Compound; Case; Functional; Remark; Energy of the transition state less that on the clean surface, both relative to the gas [eV]
H2* → 2 H* on C6H6-precovered Mo(110) (1.1 C6H6/nm²); periodic surface cell of 1.75 square nanometres; RPBE//rev-vdW-DF2; the clean surface's cell may differ in width; 0.02